Simulation summary

Task: estimate the LC-ωPBE-D3(BJ)/SMD//B3LYP-D4 result for GeH(OH)2-SiH3 + NH4⁺/F⁻ (aqueous Ge–Si cleavage, SiGe cluster model) (associative mechanism, 3 additional explicit waters, preformed etchant complex at 1 mol/L) (remark: this method missed its lab check).
Answer: reactant-complex free energy at 25 °C, referenced to the free reactants 19.5 kJ mol⁻¹, Gibbs free energy of the first transition state (Ge-F bond formation) relative to the separated reactants at 25 °C 43.5 kJ mol⁻¹, relative free energy ΔG of the adduct IM1 at 25 °C (separated reactants taken as zero) 33.6 kJ mol⁻¹, ΔG(isolated reactants → transition state 2) for cleavage of the Ge–Si bond at 25 °C 155.0 kJ mol⁻¹, relative free energy of the bond-cleaved second intermediate bearing a new group on its center (25 °C, sum of isolated reactants set to zero) 140.9 kJ mol⁻¹ and relative Gibbs energy of the third transition state (hydrogen transfer, 25 °C, separated reactants = 0) 144.2 kJ mol⁻¹

Task: estimate the r2SCAN-D4/SMD//B3LYP-D4 result for the aqueous cleavage of the Si-H bond of Si(OSiH3)(SiH3)2-H (a cluster model of silicon's native oxide) by HF2⁻ with NH4⁺ (3 further explicit waters, etchant at 1 mol/L, its parts already together, associative path) (remark: this method missed its lab check).
Answer: reactant-complex free energy at 25 °C, referenced to the free reactants 29.1 kJ mol⁻¹, G(TS1) − ΣG(isolated reactants) at 25 °C (Si–F bond formation and 2 H transfers) 40.5 kJ mol⁻¹, Gibbs free energy of the intermediate (adduct) relative to the separated reactants at 25 °C 37.9 kJ mol⁻¹, Gibbs free energy ΔG at 25 °C of the second transition state, in which the Si–H bond breaks and hydrogen is transferred, referenced to infinitely separated reactants 52.5 kJ mol⁻¹ and Gibbs free energy of the product complex relative to the separated reactants at 25 °C -69.2 kJ mol⁻¹

Task: estimate the r2SCAN-D4/SMD//B3LYP-D4 result for the aqueous cleavage of the Si-C bond of Si(OH)3-CH2Si(OH)3 (a cluster model of SiC or SiCO) by acid hydrolysis with H3O⁺ (3 further explicit waters, etchant at 1 mol/L, dissociative path) (remark: this method missed its lab check; probably too high, as the hydronium must stay beside the bond).
Answer: reactant-complex free energy at 25 °C, referenced to the free reactants 21.9 kJ mol⁻¹, free energy ΔG at 25 °C of the first activated complex, for transfer of H, taking the separated reactants as zero 143.6 kJ mol⁻¹, free energy at 25 °C of the 1st intermediate, before bond scission, taking the separated reactants as zero 121.0 kJ mol⁻¹, ΔG‡(TS2) with respect to the separated reactants for Si–C scission with H transfer at 25 °C 137.2 kJ mol⁻¹, Gibbs energy of the second reaction intermediate referenced to the infinitely separated reactants (after bond scission, with no group in its place, 25 °C) 124.9 kJ mol⁻¹ and Gibbs free energy of the product complex relative to the separated reactants at 25 °C -60.4 kJ mol⁻¹

Task: estimate the r2SCAN-D4/SMD//B3LYP-D4 result for the aqueous cleavage of the Si-O bond of Si(CH=CH2)(CH3)2-OSiH3 (a cluster model of a silylated oxide or low-k film) by water (+3 explicit H2O, pure H2O, direct, no adduct) (remark: this method missed its lab check).
Answer: reactant-complex free energy at 25 °C, referenced to the free reactants 18.8 kJ mol⁻¹, Gibbs free energy of the transition state (Si–O formation, Si–O cleavage and 4 H transfers) relative to the separated reactants at 25 °C 124.2 kJ mol⁻¹ and Gibbs free energy of the product complex relative to the separated reactants at 25 °C 26.4 kJ mol⁻¹

Q: What does PBE0-D3(BJ)/SMD//B3LYP-D4 give for the aqueous cleavage of the Si-O bond of SiF3-OSi(OH)3 (a cluster model of SiO2) by F⁻ (4 further explicit waters, etchant at 1 mol/L, associative path) (remark: this method missed its lab check)?
A: The reactant-complex free energy at 25 °C, referenced to the free reactants is -0.6 kJ mol⁻¹, the Gibbs free energy of the first transition state (Si-F bond formation) relative to the separated reactants at 25 °C is 5.2 kJ mol⁻¹, the relative free energy ΔG of the adduct IM1 at 25 °C (separated reactants taken as zero) is -41.4 kJ mol⁻¹, the G_rel(TS2) at 25 °C (Si–O bond making, isolated reactants = 0) is -20.1 kJ mol⁻¹, the ΔG of the second intermediate vs. separated reactants (adduct, 25 °C) is -31.0 kJ mol⁻¹ and the free energy of adduct intermediate IM3 with respect to the isolated reactants at 25 °C is 2.9 kJ mol⁻¹.

Task: estimate the LC-ωPBE-D3(BJ)/SMD//B3LYP-D4 result for the aqueous cleavage of the Si-Si bond of Si(OH)-Si at a corner of a ten-atom cage cut from silicon and capped with H, as on a (111) face (a cluster model of silicon) by OH⁻ (3 further explicit waters, etchant at 1 mol/L, associative path) (remark: this method missed its lab check).
Answer: reactant-complex free energy at 25 °C, referenced to the free reactants -14.7 kJ mol⁻¹, G(TS1) − G(separated reactants) for Si–O bond formation with H transfer at 25 °C 48.4 kJ mol⁻¹, Gibbs free energy of the intermediate (adduct) relative to the separated reactants at 25 °C 22.9 kJ mol⁻¹, free energy of the second transition state (Si–Si bond breaking with hydrogen transfer) with respect to the isolated reactants at 25 °C 47.2 kJ mol⁻¹ and Gibbs free energy of the product complex relative to the separated reactants at 25 °C -63.6 kJ mol⁻¹

Q: What does PBE0-D3(BJ)/SMD//B3LYP-D4 give for the aqueous cleavage of the Si-Si bond of SiH-Si at a corner of a ten-atom cage cut from silicon and capped with H, as on a (111) face (a cluster model of silicon) by acid hydrolysis with H3O⁺ (3 further explicit waters, etchant at 1 mol/L, direct path with no adduct) (remark: this method missed its lab check; probably too high, as the hydronium must stay beside the bond)?
A: The reactant-complex free energy at 25 °C, referenced to the free reactants is 33.5 kJ mol⁻¹, the Gibbs free energy of the TS relative to separated reactants, Si-O formation with Si-Si cleavage and H transfer, at 25 °C is 195.3 kJ mol⁻¹ and the Gibbs free energy of the product complex relative to the separated reactants at 25 °C is 22.7 kJ mol⁻¹.

Task: estimate the LC-ωPBE-D3(BJ)/SMD//B3LYP-D4 result for B–O bond cleavage in B(OH)F-OSi(OH)3 (a borosilicate glass cluster model) by H2F3⁻ in aqueous solution (3 additional explicit water molecules, 1 M etchant, associative mechanism) (remark: this method missed its lab check).
Answer: reactant-complex free energy at 25 °C, referenced to the free reactants 15.8 kJ mol⁻¹, G(TS1) − ΣG(isolated reactants) at 25 °C (B–F bond formation and 2 H transfers) 31.4 kJ mol⁻¹, Gibbs free energy of the intermediate (adduct) relative to the separated reactants at 25 °C -20.2 kJ mol⁻¹ and Gibbs free energy of the product complex relative to the separated reactants at 25 °C -15.3 kJ mol⁻¹

Q: What does DLPNO-CCSD(T)/CBS//B3LYP-D4 plus ωB97M-V/SMD solvation give for the aqueous cleavage of the Si-B bond of Si(OH)3-BH3⁻ (a cluster model of boron-doped silicon) by F⁻ (dissociative reaction path, 1 M etchant, 3 added explicit waters) (remark: this method missed its lab check; continuum solvation is poor at so high a charge)?
A: The reactant-complex free energy at 25 °C, referenced to the free reactants is 36.2 kJ mol⁻¹, the free energy ΔG at 25 °C of the first activated complex, for transfer of H, taking the separated reactants as zero is 157.3 kJ mol⁻¹, the free energy at 25 °C of the 1st intermediate, before bond scission, taking the separated reactants as zero is 55.1 kJ mol⁻¹, the G(TS2, 3 H transfers) − G(separated reactants) at 25 °C is 95.2 kJ mol⁻¹, the Gibbs energy of the second reaction intermediate referenced to the infinitely separated reactants (after bond scission, with no group in its place, 25 °C) is 55.8 kJ mol⁻¹ and the free-energy change at 25 °C on going from the isolated reactants to the third transition state (formation of the Si-F bond) is 84.3 kJ mol⁻¹.

Task: estimate the DLPNO-CCSD(T)/CBS//B3LYP-D4 plus ωB97M-V/SMD solvation result for the aqueous cleavage of the Si-Si bond of Si(OH)3-SiH2F (a cluster model of silicon) by water (3 further explicit waters, in pure water, associative path) (remark: this method missed its lab check).
Answer: reactant-complex free energy at 25 °C, referenced to the free reactants 14.6 kJ mol⁻¹, Gibbs free energy of the first transition state (Si-O bond formation) relative to the separated reactants at 25 °C 52.4 kJ mol⁻¹, relative free energy ΔG of the adduct IM1 at 25 °C (separated reactants taken as zero) 50.4 kJ mol⁻¹, free energy of the second transition state (Si–Si bond breaking with hydrogen transfer) with respect to the isolated reactants at 25 °C 114.2 kJ mol⁻¹, relative free energy of the bond-cleaved second intermediate bearing a new group on its center (25 °C, sum of isolated reactants set to zero) 79.9 kJ mol⁻¹ and G(TS3, 3 H transfers) − ΣG(isolated reactants) at 25 °C 81.1 kJ mol⁻¹

Task: estimate the r2SCAN-D4/SMD//B3LYP-D4 result for the aqueous cleavage of the Ge-O bond of Ge(GeH3)3-OGeH3 (a cluster model of germanium's native oxide) by HF2⁻ (3 further explicit waters, etchant at 1 mol/L, associative path) (remark: this method missed its lab check).
Answer: reactant-complex free energy at 25 °C, referenced to the free reactants 20.2 kJ mol⁻¹, Gibbs free energy of the intermediate (adduct) relative to the separated reactants at 25 °C 40.2 kJ mol⁻¹, Gibbs energy of the second transition state relative to the separated reactants (Ge-F forms, Ge-O breaks and H transfer, 25 °C) 65.4 kJ/mol and Gibbs free energy of the product complex relative to the separated reactants at 25 °C 17.0 kJ mol⁻¹

Q: What does ωB97M-V/SMD//B3LYP-D4 give for the aqueous cleavage of the In-P bond of In(OH)2(H2O)-PH2 (a cluster model of InP) by HF (4 further explicit waters, etchant at 1 mol/L, a path on which the metal first binds the new group) (remark: this method missed its lab check; includes the metal's uptake of water; the metal may hold too few waters)?
A: The reactant-complex free energy at 25 °C, referenced to the free reactants is -25.5 kJ mol⁻¹, the free energy ΔG at 25 °C of the first activated complex, for transfer of H, taking the separated reactants as zero is 44.4 kJ mol⁻¹, the Gibbs energy of the first intermediate relative to the separated reactants, with the bond whole and no new group other than water on the metal, 25 °C is 4.2 kJ mol⁻¹, the G_rel(TS2) at 25 °C (In–F bond making, isolated reactants = 0) is 34.7 kJ mol⁻¹, the Gibbs energy of the 2nd intermediate with respect to the infinitely separated reactants at 25 °C (bond retained, new group other than water coordinated to the metal) is -7.2 kJ mol⁻¹ and the free energy at 25 °C of the third activated complex (cleavage of the In-P bond) with the separated reactants taken as zero is -2.5 kJ mol⁻¹.

Task: estimate the ωB97M-V/SMD//B3LYP-D4 result for the aqueous oxidation of the Si-As bond of SiH2(OH)-AsH2 (a cluster model of arsenic-doped silicon) by H2O2 with HF (3 further explicit waters, etchant at 1 mol/L, its parts already together, multistep oxidation) (remark: this method missed its lab check).
Answer: reactant-complex free energy at 25 °C, referenced to the free reactants 19.1 kJ mol⁻¹, Gibbs free energy of the intermediate (adduct) relative to the separated reactants at 25 °C 82.7 kJ mol⁻¹, ΔG of the second saddle point relative to separated reactants, As-O bond formation, Si-As and O-O bond rupture, 2 H transfers, 25 °C 86.1 kJ mol⁻¹ and Gibbs free energy of the product complex relative to the separated reactants at 25 °C -380.8 kJ mol⁻¹